Calculated properties

With rev-vdW-DF2, we obtain for the reaction AlH(CH3)2* → Al(CH3)2* + H* on Al-terminated γ-TiAl(110) precovered with 17.5 F per nm² (in-plane cell area 1.37 nm²) (remark: this method missed its lab check on clean surfaces' barriers; the layer has a lower arrangement that the search missed; the barrier may be too high, as the path starts above the reactants' lowest state; the surface itself rearranges; the layer rearranges into a higher form than its reference, and a lower one may exist; the search may have missed a lower arrangement of the layer; may include a further rebuilding of the surface; it binds differently on the clean surface) a coverage-induced shift of the transition-state energy from its clean-surface value, both relative to the gas phase of 1.43 eV. Calculations on the reaction Co(CH3CH(CH2)NC(CH3)NCH(CH3)CH3)* → Co* + CH3CH(CH2)NC(CH3)NCH(CH3)CH3* on Co/Si-terminated CoSi(100) precovered with 15.4 Si per nm² (in-plane cell area 1.56 nm²) with rev-vdW-DF2 (remark: this method missed its lab check on clean surfaces' barriers; the surface itself rearranges; the layer is metastable; it binds differently on the clean surface; the clean surface's cell may differ in width) yield a coverage-induced shift of the transition-state energy from its clean-surface value, both relative to the gas phase of -1.06 eV. With r2SCAN+rVV10//rev-vdW-DF2, we obtain for the reaction chd* → cyclo[CH2CHCHCHCHCH]* + H* on Ru(0001) precovered with 2.5 acac per nm² (1.59 nm² cell, acac: acetylacetonate, chd: 1,3-cyclohexadiene) (remark: the same calculation in rev-vdW-DF2 missed its lab check on clean surfaces' barriers; the clean surface's cell may differ in width) a coverage-induced shift of the transition-state energy from its clean-surface value, both relative to the gas phase of 1.33 eV. With r2SCAN+rVV10//rev-vdW-DF2, we obtain for the reaction Ni(iPr-amd)2* → Ni(CH3CH(CH2)NC(CH3)NCH(CH3)CH3)(iPr-amd)* + H* on Al/Ni-terminated NiAl(110) precovered with 4.9 C2H5 per nm² (1.64 nm² cell, iPr-amd: N,N'-diisopropylacetamidinate) (remark: the same calculation in rev-vdW-DF2 missed its lab check on clean surfaces' barriers; the barrier may be too high, as the path starts above the reactants' lowest state; the clean surface was searched harder than the layer; it binds differently on the clean surface) a coverage-induced shift of the transition-state energy from its clean-surface value, both relative to the gas phase of 2.59 eV. With optB88-vdW//rev-vdW-DF2, we obtain for Al(CH3)3* to Al(CH3)2* + CH3* conversion on an acac-precovered Rh(111) surface (1.9 acac per nm²) (1.57 nm² cell, acac: acetylacetonate) (remark: the same calculation in rev-vdW-DF2 missed its lab check on clean surfaces' barriers; the clean surface's cell may differ in width) a coverage-induced shift of the transition-state energy from its clean-surface value, both relative to the gas phase of 0.31 eV. With rev-vdW-DF2, we obtain for the step Si3H8* + Cl* -> SiH3SiH2SiH2* + HCl* on Si-terminated tetragonal MoSi2(112) at 8.1 Cl per nm² precoverage (in-plane cell area 1.24 nm²) (remark: this method missed its lab check on clean surfaces' barriers; the layer has a lower arrangement that the search missed; the barrier may be too high, as the path starts above the reactants' lowest state; the surface itself rearranges; the layer rearranges into a higher form than its reference, and a lower one may exist; may include a further rebuilding of the surface) a coverage-induced shift of the transition-state energy from its clean-surface value, both relative to the gas phase of 1.90 eV. Calculations on the reaction IrF6* + Si* → IrF5* + SiF* on Si-terminated IrSi(011) (axes b < a < c) precovered with 7.6 Si per nm² (in-plane cell area 1.57 nm²) with rev-vdW-DF2 (remark: this method missed its lab check on clean surfaces' barriers; the surface itself rearranges; the clean surface's value is doubtful; only an estimate, as no saddle converged; it binds differently on the clean surface; the top lies below the separated reactants or products) yield a coverage-induced shift of the transition-state energy from its clean-surface value, both relative to the gas phase of -1.78 eV. With RPBE//rev-vdW-DF2, we obtain for the dissociation of adsorbed HCOOH into adsorbed CHOH and O on Mo(110) at an EtCp precoverage of 2.3 nm⁻² (in-plane cell area 1.75 nm²) (remark: the clean surface's cell may differ in width) a coverage-induced shift of the transition-state energy from its clean-surface value, both relative to the gas phase of 0.52 eV. Calculations on the surface reaction N(CH3)2_ad → CH3NCH2_ad + H_ad on Si-terminated NbSi2(10-12) in the presence of 5.9 coadsorbed C per nm² (in-plane cell area 1.53 nm²) with r2SCAN+rVV10//rev-vdW-DF2 (remark: the same calculation in rev-vdW-DF2 missed its lab check on clean surfaces' barriers; the layer has a lower arrangement that the search missed; the surface itself rearranges; counts from the reactant's rearranged layer; the top may be too high, as its layer is in a higher form than the reactant's; the search may have missed a lower arrangement of the layer; the layer is metastable; a lower path, on which other bonds change too, may exist; the barrier may be too low, as DFT didn't follow the whole path) yield a coverage-induced shift of the transition-state energy from its clean-surface value, both relative to the gas phase of 0.77 eV. With r2SCAN+rVV10//rev-vdW-DF2, we obtain for SiH3CH3(ads) → CH3(ads) + SiH3(ads) on Si-terminated TiSi2(111) (C54 phase) precovered with 4.4×10¹⁴ CH3CH(CH3)O per cm² (in-plane cell area 1.36 nm²) (remark: the same calculation in rev-vdW-DF2 missed its lab check on clean surfaces' barriers; the layer has a lower arrangement that the search missed; the surface itself rearranges; counts from the reactant's rearranged layer; the top may be too high, as its layer is in a higher form than the reactant's; the search may have missed a lower arrangement of the layer; it binds differently on the clean surface) a coverage-induced shift of the transition-state energy from its clean-surface value, both relative to the gas phase of 1.46 eV. Calculations on the reaction SiHCl3* → SiHCl2* + Cl* on Ru/Si-terminated CsCl-type RuSi(110) precovered with 7.2 Cl per nm² (0.97 nm² cell) with rev-vdW-DF2 (remark: this method missed its lab check on clean surfaces' barriers; the surface itself rearranges; the layer rearranges into a higher form than its reference, and a lower one may exist; DFT didn't follow the whole path; it binds differently on the clean surface; the clean surface's value is doubtful) yield a coverage-induced shift of the transition-state energy from its clean-surface value, both relative to the gas phase of 0.99 eV. Calculations on the reaction PtCl2(CO)2* → PtCl2(CO)* + CO* on Si-terminated PtSi(011) (axes b < a < c) precovered with 3.8 CH3 per nm² (1.58 nm² cell) with optB88-vdW//rev-vdW-DF2 (remark: the same calculation in rev-vdW-DF2 missed its lab check on clean surfaces' barriers; only an estimate, as no saddle converged; the clean surface's value is doubtful; further bonds break past the saddle) yield a coverage-induced shift of the transition-state energy from its clean-surface value, both relative to the gas phase of 0.12 eV. Calculations on the reaction Al(CH3)3* → Al(CH3)2* + CH3* on Al/Co-terminated CoAl(110) precovered with 3.3 CH2CHCH2 per nm² (0.91 nm² cell) with optB88-vdW//rev-vdW-DF2 (remark: the same calculation in rev-vdW-DF2 missed its lab check on clean surfaces' barriers; only an estimate, as no saddle converged; DFT didn't follow the whole path; the clean surface's value is doubtful) yield a coverage-induced shift of the transition-state energy from its clean-surface value, both relative to the gas phase of 0.75 eV. With RPBE//rev-vdW-DF2, we obtain for the reaction Cu(P(CH3)3)(acac)* → Cu(acac)* + P(CH3)3* on Al-terminated θ-CuAl2(001) precovered with 5.5 C2H5 per nm² (1.83 nm² cell, acac: acetylacetonate) (remark: the surface itself rearranges; the layer rearranges into a higher form than its reference, and a lower one may exist; a lower path, on which other bonds change too, may exist; it binds differently on the clean surface; the clean surface's value is doubtful) a coverage-induced shift of the transition-state energy from its clean-surface value, both relative to the gas phase of 4.54 eV. Calculations on the reaction AlH(CH3)2* → Al(CH3)2* + H* on Al/Ir-terminated IrAl(110) precovered with 9.8 F per nm² (1.02 nm² cell) with RPBE//rev-vdW-DF2 (remark: the layer has a lower arrangement that the search missed; the saddle has no imaginary mode on a rigid slab; the surface itself rearranges; the layer rearranges into a higher form than its reference, and a lower one may exist; the search may have missed a lower arrangement of the layer; may include a further rebuilding of the surface; the clean surface was searched harder than the layer; the clean surface's value is doubtful; it binds differently on the clean surface) yield a coverage-induced shift of the transition-state energy from its clean-surface value, both relative to the gas phase of -0.91 eV. Calculations on the reaction NiCp(NO)* → Ni(NO)* + (Cp)* on Ni/Si-terminated NiSi(111) precovered with 7.8 Ni per nm² (in-plane cell area 1.16 nm²) with optB88-vdW//rev-vdW-DF2 (remark: the same calculation in rev-vdW-DF2 missed its lab check on clean surfaces' barriers; it binds differently on the clean surface) yield a coverage-induced shift of the transition-state energy from its clean-surface value, both relative to the gas phase of -1.07 eV. With optB88-vdW//rev-vdW-DF2, we obtain for the surface reaction SiH4_ad → SiH3_ad + H_ad on Si-terminated TaSi2(10-12) in the presence of 6.5 coadsorbed I per nm² (in-plane cell area 1.53 nm²) (remark: the same calculation in rev-vdW-DF2 missed its lab check on clean surfaces' barriers; the barrier may be far too high, as the path may not begin at the reactant's lowest pose; the surface itself rearranges; the layer rearranges into a higher form than its reference, and a lower one may exist; the search may have missed a lower arrangement of the layer; getting through the layer probably has a higher barrier; it binds differently on the clean surface) a coverage-induced shift of the transition-state energy from its clean-surface value, both relative to the gas phase of 1.62 eV. Calculations on the reaction H2O2* → 2 OH* on Ir(111) precovered with 1.9 hfac per nm² (1.61 nm² cell, hfac: hexafluoroacetylacetonate) with optB88-vdW//rev-vdW-DF2 (remark: the same calculation in rev-vdW-DF2 missed its lab check on clean surfaces' barriers; the saddle has no imaginary mode on a rigid slab; the saddle is mainly another motion than the bond's breaking; the clean surface's cell may differ in width) yield a coverage-induced shift of the transition-state energy from its clean-surface value, both relative to the gas phase of -0.31 eV. With rev-vdW-DF2, we obtain for the reaction AlH3(N(CH3)3)* → AlH2(N(CH3)3)* + H* on Al-terminated RuAl(100) precovered with 1.9 chd per nm² (1.61 nm² cell, chd: 1,3-cyclohexadiene) (remark: this method missed its lab check on clean surfaces' barriers; the clean surface's cell may differ in width) a coverage-induced shift of the transition-state energy from its clean-surface value, both relative to the gas phase of -0.31 eV. With optB88-vdW//rev-vdW-DF2, we obtain for the reaction SiH3CH3* → CH3* + SiH3* on Ni-terminated δ-Ni2Si(100) (axes b < a < c) precovered with 2.9 CH2CHCH2 per nm² (in-plane cell area 1.05 nm²) (remark: the same calculation in rev-vdW-DF2 missed its lab check on clean surfaces' barriers; the barrier may be too high, as the path starts above the reactants' lowest state; the layer rearranges into a higher form than its reference, and a lower one may exist; an earlier saddle may be higher; the clean surface's value is doubtful) a coverage-induced shift of the transition-state energy from its clean-surface value, both relative to the gas phase of 0.71 eV. With RPBE//rev-vdW-DF2, we obtain for the reaction SiCl4* → SiCl3* + Cl* on Si-terminated Mo3Si(110) precovered with 8.9 Si per nm² (1.35 nm² cell) (remark: the clean surface's value is doubtful; it binds differently on the clean surface) a coverage-induced shift of the transition-state energy from its clean-surface value, both relative to the gas phase of 0.76 eV. With RPBE//rev-vdW-DF2, we obtain for the reaction Si2H6* → 2 SiH3* on Si-terminated CoSi2(111) precovered with 3.4 (EtCp) per nm² (in-plane cell area 1.49 nm²) (remark: the layer has a lower arrangement that the search missed; DFT didn't follow the whole path; the clean surface's cell may differ in width) a coverage-induced shift of the transition-state energy from its clean-surface value, both relative to the gas phase of 2.25 eV. With optB88-vdW//rev-vdW-DF2, we obtain for SiH2Cl2(ads) → SiH2Cl(ads) + Cl(ads) on WSi2(112) (tetragonal, Si termination, O precoverage 12.9 nm⁻²) (in-plane cell area 1.24 nm²) (remark: the same calculation in rev-vdW-DF2 missed its lab check on clean surfaces' barriers; the barrier may be too high, as the path starts above the reactants' lowest state; the surface itself rearranges; the layer rearranges into a higher form than its reference, and a lower one may exist; may include a further rebuilding of the surface; it binds differently on the clean surface) a coverage-induced shift of the transition-state energy from its clean-surface value, both relative to the gas phase of 2.03 eV.